r2SCAN predicts that Co4Pt5Cu [P4/mmm] (+2% (001) biaxial strain) has a density of states within about 0.2 eV of the Fermi level of 0.767 states/eV per atom, a spin polarisation near the Fermi level of -62.08 %, a largest spin moment on one atom of 2.227 μB, an orbital moment of the most magnetic element of 0.106 μB, an energy relative to the unstrained cell of 11.27 meV/atom and a mean in-plane stress, positive in tension of 5.994 GPa. HSE06 gives CaCoGe [P4/nmm] a density of states within about 0.2 eV of the Fermi level of 0.418 states/eV per atom. r2SCAN+rVV10 gives Ta5Cr4Mo [P4/mmm] a density of states within about 0.2 eV of the Fermi level of 0.933 states/eV per atom. HSE06 gives Zn5S2Se2Te [P-1] a density of states within about 0.2 eV of the Fermi level of 0.075 states/eV per atom. PBEsol+D3 gives Au2SnSb [P4/mmm] a density of states within about 0.2 eV of the Fermi level of 0.445 states/eV per atom and a mean Fermi velocity of 11.38 10⁵ m/s. vdW-DF-cx predicts that ordered Zr0.5Ti0.5Se2 [P2/m] (-3% (001) biaxial strain) has a density of states within about 0.2 eV of the Fermi level of 0.221 states/eV per atom. TASK predicts that Mo2WSe6 [C2/m] has a density of states within about 0.2 eV of the Fermi level of 0.458 states/eV per atom. HSE06 gives Np [P4/nmm] (+3.6% (001) biaxial strain) a density of states within about 0.2 eV of the Fermi level of 1.443 states/eV per atom, a mean Fermi velocity of 2.587 10⁵ m/s, an energy relative to the unstrained cell of 87.38 meV/atom and a mean in-plane stress, positive in tension of 18.68 GPa. SG4 predicts that InAu2Sb [P21/m] has a density of states within about 0.2 eV of the Fermi level of 0.438 states/eV per atom. HSE06 predicts that Ti2Fe2RhPdAl2 [P-4m2] has a density of states within about 0.2 eV of the Fermi level of 0.162 states/eV per atom, a spin polarisation near the Fermi level of 98.67 % and a largest spin moment on one atom of 1.588 μB. rev-vdW-DF2 predicts that HfZrVS6 [P312] has a density of states within about 0.2 eV of the Fermi level of 0.506 states/eV per atom, a spin polarisation near the Fermi level of 96.89 % and a largest spin moment on one atom of 1.010 μB. LDA predicts that InSnAs [I4mm] has a density of states within about 0.2 eV of the Fermi level of 0.484 states/eV per atom and a mean Fermi velocity of 9.760 10⁵ m/s. PBEsol gives NbPt5Pd2 [I4/mmm] (on the lattice of NbPt5Cu2) a density of states within about 0.2 eV of the Fermi level of 0.843 states/eV per atom. MVS predicts that Ba2InP2 [Cmc21] (+1.5% biaxial strain in the (001) plane, other dimensions held) (remark: doubtful) has a density of states within about 0.2 eV of the Fermi level of 0.285 states/eV per atom. HSE06 gives La2CuIrAs2O2 [P-4m2] a density of states within about 0.2 eV of the Fermi level of 0.278 states/eV per atom. LDA gives Ru2PtPdNi4 [Pmm2] (cell parameters taken from Fe2PtPdNi4) a density of states within about 0.2 eV of the Fermi level of 1.670 states/eV per atom.